Calculated properties

1. h-boron nitride (P6_3/mmc, hexagonal), Be–N complex (Be_B–N_B), experimental lattice constants, q = -1: r2SCAN meta-GGA QTAIM charge of a single B atom 3.8 Å away from the defect centre 2.21 e
2. 4H-SiC (P63mc), B on C's site next to B on Si's site, 4H polytype, charge 0, on the C site with 4 Si at 1.89 Å and the Si site with 4 C at 1.89 to 1.90 Å, atom: B with 3 Si at 1.92 Å, part of the defect: r2SCAN meta-GGA ground-state partial charge on boron from Bader analysis -1.82 e
3. wurtzite AlN (P63mc), B on Al's site next to Ge on Al's site, charge -1, atom: B with 3 N at 1.39 to 1.57 Å, part of the defect: r2SCAN meta-GGA ground-state partial charge on boron from Bader analysis 2.15 e
4. Ta2AlC (P63/mmc), B trapped at a vacancy of C, B next to 6 Ta: r2SCAN meta-GGA B Bader charge -1.62 e, B Bader volume 10.8 Å³
5. an extra B atom in amorphous Ta36Si14N50, in one cell, at the most stable site, with nearby atoms Ta 2.15, Ta 2.16, Ta 2.17, Ta 2.17, Ta 2.21, Ta 2.22 Å away: r2SCAN meta-GGA (remark: a most stable site has a host atom moved to another place, and a lower one may have been missed; a learned potential made the glass) q_Bader(B) -1.78 e, approximate partial volume of B 10.3 Å³, largest displacement of any host atom (here N) 2.89 angstrom